formula	space group	case	functional	remark	result
Fe1 Nb1 O6 Pb2	Fm-3m, #225	no spin	rSCAN	doubtful	density of states within about 0.4 eV of the Fermi energy 0.425 states/eV per atom
ordered Sb2Se0.75Te0.25	P3m1, #156	-	r²SCAN	doubtful	density of states within about 0.4 eV of the Fermi energy 0.422 states/eV per atom
C3 Hf4 N5 Zr4	Cm, #8	+1.8% shear strain between [100] and [010]	GGA-PBEsol	-	density of states within about 0.4 eV of the Fermi energy 0.261 states/eV per atom; strain energy 2.563 meV/atom; shearing stress 3.846 GPa
La2 O9 Ti3 Y1	P-3m1, #164	-	DFT-LDA	-	density of states within about 0.4 eV of the Fermi energy 0.402 states/eV per atom